{"formula": "orthorhombic NaAu3Ga", "sg": "Pmn2_1, orthorhombic", "case": "ISPIN = 1", "xc": "r²SCAN", "atomic volume [Å3/atom]": 21.1}
{"formula": "MgHfN2", "sg": "I41/amd", "xc": "HSE", "atomic volume [Å3/atom]": 11.2}
{"formula": "cubic YPtSi", "sg": "P2_13, cubic", "xc": "r²SCAN", "atomic volume [Å3/atom]": 20.4}
{"formula": "triclinic RbKPb2S3", "sg": "P-1, triclinic", "xc": "r2SCAN+rVV10", "atomic volume [Å3/atom]": 30.9}
{"formula": "trigonal Al2Ti3S6Br6", "sg": "P-31m, trigonal", "xc": "r2SCAN+rVV10", "atomic volume [Å3/atom]": 22.5}
{"formula": "Mo2Si2N5", "sg": "P63/mmc", "xc": "r²SCAN", "atomic volume [Å3/atom]": 10.4}
{"formula": "monoclinic LaB2N3", "sg": "P2_1, monoclinic", "xc": "r²SCAN", "atomic volume [Å3/atom]": 12.3}
{"formula": "Ca5Ni2B4N6", "sg": "C2", "xc": "GGA-PBE", "atomic volume [Å3/atom]": 13.4}